Simulation summary

We ran optB88-vdW on ordered Ta0.5Nb0.5W (space group Fm-3m, cubic) (remark: without LO-TO splitting) and found that its highest zone-center phonon frequency is 227 cm-1.
We ran HSE on Bi1 Ca2 O1 Sb1 Sr2 (space group I4mm, tetragonal) (uniaxial [001] strain of +2%) and found that its computed band gap is 1.44 eV.